Simulation summary

Within RPBE, an O vacancy near the interface of amorphous Al2O3 on amorphous SiO2 (6.1 Å into the amorphous SiO2 from interface 1, total charge 0, reaction: among the atoms of Si-Si + H2O, a step that breaks O-H and forms Si-H) (remark: one path at one site in one model; a more direct path may be much lower; may include a change elsewhere in the stack; the start is hardly a minimum; the top is that of the reactants' approach, before the bond breaks; the bond breaks after this top; not checked against measurements) is found to have an energy barrier from the initial state to the transition state of 0.02 eV.
Within HSE06, a Ge dangling bond back-bonded to three Si atoms near the SiO2/relaxed Si0.75Ge0.25(001) interface (0.5 Å into the Si0.75Ge0.25 from interface 2, total charge 0, reaction: Ge• + H2O → Ge-OH + H) (remark: one path at one site in one model; the released atom ends up bonded, not free; not checked against measurements) is found to have an energy barrier from the initial state to the transition state of 1.92 eV.